DFT results

Ag6SeO6 in R-3 | GGA-PBEsol | N(E) within ~0.4 eV of EF 0.226 states/eV per atom
CdInN in P4/nmm | PET-MAD-S 1.6 (machine-learned potential) (remark: doubtful: it includes the strain energy of another functional's geometry) | ΔHf 0.36 eV/atom
YIn2AlN4 in I4/mmm | CAM-B3LYP | theoretical min. direct gap 4.523 eV
PtMo3S7Te in Pm, -1.2% [100] uniaxial strain | r2SCAN+D3(BJ) | longest Te bond length in the first coordination shell 2.719 Å | mean ε_trans 0.255 %